DFT results

Within r2SCAN meta-GGA, rhombohedral Ti₂NAs(112̄0) surface (R3m, rhombohedral) (7.8-Å-thick slab) is found to have an E_surf of 1.83 J/m^2. Within DFT-LDA, the (010) surface of TaIr5 (Cmmm) (11.6 Å film) is found to have an E_surf of 3.58 J/m^2. Within r2SCAN+SOC, tetragonal LaZnSi(100) surface (I4̄m2, tetragonal) (8.5-Å-thick slab) (remark: doubtful: it includes the strain energy of another functional's geometry) is found to have an E_surf of 1.32 J/m^2. tetragonal Fe₂PtPd(110) surface (P4/mmm, tetragonal) (9.5-Å-thick slab) was studied in DFT (PBEsol), where its E_surf equals 2.37 J/m^2.